{"formula": "BiSbSe₃", "sg": "R3m, no. 160", "case": "two-dimensional crystal, 1 monolayer", "xc": "revPBE+D3(BJ)", "remark": "doubtful", "electron affinity [eV]": 4.76}
{"formula": "SnSi₂", "sg": "Imm2, no. 44", "case": "(010) facet, hydrogen-terminated film, 12.3 Å thick", "xc": "HSE06@PBE", "electron affinity [eV]": 3.58}
{"formula": "Cd2HgSTe2", "sg": "Imm2", "case": "(010) surface, 8.9 Å film", "xc": "DFT (LDA)", "electron affinity [eV]": 4.71}
{"formula": "Zn₃S₂Se", "sg": "P3m1, no. 156", "case": "(112̄0) facet, 3.9 Å thick film", "xc": "DFT-PBEsol", "electron affinity [eV]": 3.28}
{"formula": "bismuth triselenide", "case": "neutral selenium vacancy (3-fold site) in a sheet, 35-atom supercell", "xc": "PBE+D3", "electron affinity [eV]": 4.85}
{"formula": "monoclinic zirconium oxide", "sg": "P2₁/c, no. 14", "case": "(010) facet, 10.4 Å thick film", "xc": "DFT-PBEsol", "electron affinity [eV]": 1.54, "measured": "ZrO2 (phase not stated): electron affinity 2.5 eV"}
{"formula": "HgZnSe2", "sg": "P3m1", "case": "(11-20) surface, 6.2 Å film", "xc": "revPBE", "electron affinity [eV]": 3.92}
{"formula": "ordered PbS₀.₅Se₀.₂₅Te₀.₂₅", "sg": "C2/m, no. 12", "case": "(100) facet, 14.1 Å thick film", "xc": "DFT-r2SCAN", "electron affinity [eV]": 4.09}
{"formula": "Ge₅SiAsP₅", "sg": "Cm, no. 8", "case": "two-dimensional crystal, 3 layers thick", "xc": "PBE+D3(BJ)", "remark": "doubtful", "electron affinity [eV]": 4.37}
{"formula": "1T-SnSe2", "sg": "P-3m1", "case": "sheet, 4 layers", "xc": "HSE06@PBE", "electron affinity [eV]": 5.11, "measured": "SnSe2 (P-3m1): electron affinity 5.18 eV (n-type)"}
{"formula": "ordered MgS₀.₅Se₀.₅", "sg": "R3m, no. 160", "case": "(112̄0) facet, 4.1 Å thick film", "xc": "DFT-r2SCAN", "electron affinity [eV]": 3.01}
{"formula": "ZrSnS₄", "sg": "P2/m, no. 10", "case": "two-dimensional crystal, 2 layers thick", "xc": "DFT (LDA)", "electron affinity [eV]": 6.66}